Calculated properties

crystal & system & method & remark & E$_{slab}$+ads − E$_{slab}$ − E$_{ads}$,free [eV] \\
\hline
HNMe2 adsorbed on dried amorphous SiO2, with strained, exposed Si and 1.4 free OH per nm² & molecularly adsorbed at 0.69 per nm² & RPBE-D3//r2SCAN+rVV10 & the same calculation in r2SCAN+rVV10 missed its lab check; one small patch, and a learned potential made the glass; the surface is metastable, as it has a lower form & -1.79 \\